Calculated properties

formula  system  theory  remark  infrared intensity (per cell, field normal to the surface) [km/mol]
α-cristobalite SiO2(101) surface with 4.9 single silanol groups per nm²  band of the C-C stretch of CH bonded to two C and Hf (the lower in wavenumber of 2 such; one mode per cell) at the reacting site before the step O-Hf(C5H5)(OH)2* + H2O → O-Hf(OH)3* + CpH (earlier: HfCp(NMe2)3 binds at O-H and loses NMe2 as HNMe2, then H2O replaces the grafted group's NMe2 with OH, releasing HNMe2 (twice)), cell area 1.6 nm²  rev-vdW-DF2  not checked against measurements  0.3